Computed values

Task: estimate the r²SCAN-L result for Mg2Cd2Zn2Te5Se (Pm, #6) (remark: doubtful: it includes the strain energy of another functional's geometry).
Answer: formation energy referenced to the R3m phases of MgCdZnTe3 and MgCdZnSe3 -8.134 meV per atom